Calculated properties

LaBiO3 [R-3], at 2 GPa by DFT (r2SCAN) => mean atomic volume 16.7 Å3/atom
tetragonal Hf2SnBi3 [P-4m2, #115] by hybrid DFT (HSE06) => mean atomic volume 25.6 Å3/atom